DFT results

ωB97X-D3(BJ) predicts that gaseous IrO(OH) (name: hydroxooxoiridium) has a zero-point energy of 0.430 eV.

optB88-vdW//rev-vdW-DF2 predicts that the reaction N2H4* → NH2NH* + H* on Mo(110) precovered with 2.7 CH2CHCH2 per nm² (1.12 nm² cell) (remark: the same calculation in rev-vdW-DF2 missed its lab check on clean surfaces' barriers; any barrier to entering the layer is left out) has an energy of the transition state relative to the gas-phase reactant of -0.55 eV.

r2SCAN predicts that substitutional tungsten (W_Ga) near the interface in an amorphous HfO2-on-InGa3Zn2O8 stack, both layers amorphous (1.5 Å deep in a-InGa3Zn2O8, measured from interface 1) (remark: one site in one model; one charge is only metastable; includes a wider rearrangement of the stack; the same calculation in HSE06 missed its lab check) has a transition level above valence band of amorphous InGa3Zn2O8 (+2/+1) of 3.21 eV.

r²SCAN on r²SCAN+rVV10 geometries predicts that a C atom (bonded to 3 H and Si; one of 3 alike) of gaseous (diethylamino)trimethylsilane (SiMe3(NEt2)) (isolated molecule) has a Bader charge of C (ground state) of -0.74 e, a Bader charge of C (with the core hole, counting its charge) of -1.39 e and a range of the initial-state C 1s shifts over the like atoms (highest less lowest) of 0.14 eV.

ωB97M-V/C-PCM//B3LYP-D4 gives the aqueous oxidation of the Si-Si bond of SiH2-SiH2 in the ring SiH2(SiH2)3 (a cluster model of amorphous silicon) by HO2⁻ (with 3 more explicit water molecules and 1 mol dm⁻³ etchant, oxidation in more than one step, not the most favourable route found) (remark: this method missed its lab check) a Gibbs energy barrier at 25 °C (largest rise from the reactants or any minimum reached first) of 47.6 kJ/mol.

HSE06-D3(BJ)//r²SCAN+rVV10 predicts that the reaction HfCl4 → HfCl3* + Cl* at a full inhibitor layer of (dimethylamino)trimethylsilane (bound by SiMe3(NMe2) + H* → SiC3H9* + C2H7N; 3.4 per nm²) on amorphous InGaZnO4 with 6.9 OH per nm² (1.16 nm² cell) (remark: not checked against measurements; from a constrained structure, not a true saddle; one patch of a glass that a learned potential made; the slab has a lower form) has a transition-state energy (relative to the separated reactants) of 0.96 eV, an activation barrier (from the adsorbed state) of 1.44 eV and a shift of the transition-state energy by the inhibitor (inhibited less uninhibited surface, each at its best site) of 2.82 eV.

transition-state theory on ωB97M-V//r²SCAN+rVV10 gives the reaction O-H* + Ru(EtCp)2 → O-Ru(EtCp)* + EtCpH (Ru(EtCp)2 = bis(ethylcyclopentadienyl)ruthenium) at a full inhibitor layer of aniline (bound by aniline + OH* → C6H6N* + H2O; 2.3 per nm²), less one molecule per cell, on m-ZrO2(-111) hydroxylated with 4.5 bridging OH nm⁻² (supercell area 1.33 nm², p_gas = 10 Pa) (remark: not checked against measurements; an unconfirmed saddle; the separated products may be too high; with estimated vibrations) a log10 of the net rate per site in s⁻¹, ignoring competing reactions (150 °C) of -21.6, a log10 of the net rate per site in s⁻¹, ignoring competing reactions (250 °C) of -17.0 and a log10 of the net rate per site in s⁻¹, ignoring competing reactions (350 °C) of -14.5.

r2SCAN predicts that the 11 O atoms (those within 4 Å of the defect) at interstitial H (charge -1; as H on metal; nearest metals Ga at 1.7 Å, Zn at 1.8 Å, Ga at 2.2 Å, Ga at 2.6 Å and In at 3.5 Å) in a-InGaZnO (In:Ga:Zn = 1:3:6) (remark: not checked against measurements; a learned potential made the glass; usually not the lowest form at this charge; without the cell's charged background, about 0.2 eV higher per unit of positive charge) has a mean initial-state O 1s binding-energy shift (relative to the same atoms without the defect) of -0.18 eV.

r²SCAN molecular dynamics gives the recoil ejection of SiCl from the surface of Si(111) with one Si-H bond per outermost atom, of which 2.6 per nm² are converted to Si-Cl (single 9.603 eV recoil event, entire SiCl fragment knocked perpendicularly away from the surface, initially held by 3 Si–Si bonds with its Si atom 2.08 Å lower than the highest atom, lateral cell area 1.15 nm², 0 K) a gain in potential energy (at 124.17 fs) of 7.09 eV.

HISS predicts that a boron interstitial in monoclinic HfO2 (overall spin moment 1 μB when the defect charge is +2, 0 μB when it is +1, metastable arrangement when it is +1) (remark: one charge is never the lowest (negative U); this method missed its lab check) has a transition level above valence band (+2/+1) of 4.35 eV and a transition level below conduction band (+2/+1) of 2.22 eV.

r²SCAN ΔSCF on r²SCAN+rVV10 geometries predicts that a C atom (in C4H13NSi2; bonded to 3 H and Si; one of 4 alike) of reacted SiMe3(NHSiMe3) (split into C4H13NSi2 (on Ir) and 2 × CH3 (on Ir)) on bare Ir(111) slab (adsorbed at an areal density of 0.98/nm²) (remark: its lab check passed, but had no case like this; other products may be lower; a charge-transfer final state, so the main line may lie higher) has a core-level C 1s binding energy (from the Fermi level, calibrated to one measured line) of 284.03 eV.

HSE06 ΔSCF on r²SCAN+rVV10 geometries gives a C atom (in C7H12HfNO2; bonded to 3 H and N; one of 2 alike) of the adsorbed product of the step O-Hf(C5H5)(NMe2)2* + H2O2 → O-Hf(C5H5)(NMe2)(OOH)* + HNMe2 (earlier: HfCp(NMe2)3 binds at O-H and loses NMe2 as HNMe2) on (101)-oriented α-cristobalite SiO2 with a single-silanol surface concentration of 4.9 × 10¹⁴ cm⁻² (adsorbed at an areal density of 0.61/nm²) (remark: not checked against measurements; the product may have lower forms) a core-level C 1s binding-energy shift (relative to C bonded to 3 H and N in gaseous HfCp(NMe2)3) of 0.00 eV.

r²SCAN+rVV10//rev-vdW-DF2 gives the sublimation Ga2(C7H17N2)2Cl2H2(s) → Ga2(C7H17N2)2Cl2H2(g) (C7H17N2 has SMILES CN(C)CC(C)(C)C[NH-]) (crystalline molecular solid, P21/c symmetry, primitive-cell Z = 2) (remark: the same calculation in rev-vdW-DF2 missed its lab check on differences between like compounds) a static sublimation energy (no vibrations) of 158.4 kJ/mol and a sublimation enthalpy at 298 K (estimated as the static energy minus 2RT) of 153.4 kJ/mol.

HSE06 gives a missing oxygen atom near the interface of o-Hf0.5Zr0.5O2(100) on a-SiO2 (4.5 Å into orthorhombic Hf0.5Zr0.5O2 from interface 1, site bonded to 2 Hf + 1 Zr) (remark: one site in one model) a net spin moment (charge state 0) of 0.00 μB and a shortest distance across the vacancy, Zr-Hf (charge state 0) of 3.50 Å.

optB88-vdW//rev-vdW-DF2 gives the Rh(111)-mediated dissociation AlH(N(CH3)3)_ad → Al(N(CH3)3)_ad + H_ad (remark: this method puts whole depositions too far uphill) a reaction energy (each species adsorbed separately) of -0.05 eV.

r²SCAN+rVV10 gives the reaction ZnH2* → Zn vacancy + ZnH2(g) at a top Zn atom (originally bonded to 5 F) on ZnF2 surface with (110) orientation (1.65 nm² slab cell) (remark: not checked against measurements; a state may be metastable) a desorption energy of the etch product of 2.18 eV.

HSE06 (relaxed in HSE06) predicts that H at an interstitial site in amorphous In-Ga-Zn oxide (In:Ga:Zn = 2:1:3 at. ratio) (independent structural model 5 with 162 atoms) (remark: a learned potential made the glass; not checked against measurements; the RPA puts such levels lower in energy) has a transition level below conduction band (+1/-1, between each charge's most stable site, counting only the hydride at -1) of -0.91 eV and a transition level below conduction band (+1/-1, between each charge's most stable site) of -0.80 eV.

RPBE//rev-vdW-DF2 predicts that Ru(dmbd)(CO)3 adsorbed on Ru(0001) precovered with 7.5 NH per nm² (1.59 nm² cell, dmbd: 2,3-dimethylbutadiene) (remark: the same calculation in rev-vdW-DF2 missed its lab check on clean surfaces; a ligand is bound by another atom than usual; an adsorbed state may be short-lived) has a change in adsorption energy from the clean surface (positive if weaker) of 1.54 eV.

a collision-limit estimate on r²SCAN-D4//PBE0-D3(BJ) predicts that the gas-phase reaction Fe(iPr-amd)3 → Fe(iPr-amd)2 + iPr-amd (iPr-amd: N,N'-diisopropylacetamidinato) (remark: not checked against measurements; a ground state's spin is unsure) has a log10 of an upper bound on the high-pressure rate constant in s⁻¹ (200 °C) of 0.8, a log10 of an upper bound on the high-pressure rate constant in s⁻¹ (300 °C) of 4.5 and a log10 of an upper bound on the high-pressure rate constant in s⁻¹ (400 °C) of 7.2.

ωB97M-V//ωB97X-D3(BJ) predicts that the gas-phase ion-pair formation e⁻ + InMe2(NEtMe) → InMe2⁻ + NEtMe⁺ (rearranged) + e⁻ (remark: not checked against measurements) has a thermochemical threshold energy at 0 K of 6.63 eV.

B2GP-PLYP-D3(BJ)//ωB97X-D3(BJ) gives the gas-phase dissociative ionization e⁻ + SeCl → Se⁺ + Cl + 2 e⁻ (remark: not checked against measurements) a thermochemical threshold energy at 0 K of 12.24 eV.

r²SCAN+rVV10 gives C2H2 on an initially clean (100) surface of TiN (molecularly adsorbed at 0.86 per nm²) a deformation energy of the surface of 1.26 eV, a deformation energy of the adsorbate of 2.75 eV, an interaction energy of the deformed adsorbate and surface of -4.98 eV, a nonlocal dispersion term of the adsorption energy of -0.18 eV, a zero-point energy change on adsorption of 0.03 eV and a highest harmonic wavenumber of the adsorbate of 2972 cm-1.

ωB97M-V/C-PCM//B3LYP-D4 predicts that the aqueous cleavage of the Si-O bond of Si(C3H7)(OH)2-OSiH3 (a cluster model of a low-k film or a silane's monolayer) by HF2⁻ (associative attack at 1 molar etchant, with 3 more water molecules included explicitly) (remark: this method missed its lab check; a lower path may exist) has a Gibbs energy barrier at 25 °C (largest rise from the reactants or any minimum reached first) of 63.8 kJ/mol and a log10 of the Eyring rate per bond in s⁻¹ (25 °C, 1 mol/L of etchant) of 1.6.

LC-ωPBE-D3(BJ)/SMD//B3LYP-D4 with no outer waters gives the equilibrium in water between reactants [CrOF4(OH)]⁻ + HF and products [CrOF5]⁻ + H2O (remark: not checked against measurements, and ωB97M-V/SMD's mean absolute error on binding constants is 8.1 log units) a log10 of the equilibrium constant at 25 °C of -2.3.